## Mg2CdTe3 in Cc, Bi substituting for Te (site 1 of 3), 1 in 18
hybrid DFT (HSE06) results
remark: doubtful: it includes the strain energy of another functional's geometry
ΔE$_{sub}$: 2.59 eV